DFT results

Compound & Case & Method & Remark & Stable charge state at the VBM of amorphous Si3N4 [e] & q at E_F = E_CBM of amorphous Si3N4 [e] \\
\hline
a Si dangling bond (backed by three N) near the interface of SiO2 on Si3N4 & 2.0 Å into the amorphous Si3N4 from interface 1 & DFT-r2SCAN & one site in one model; shallow levels aren't counted & 1 & -1 \\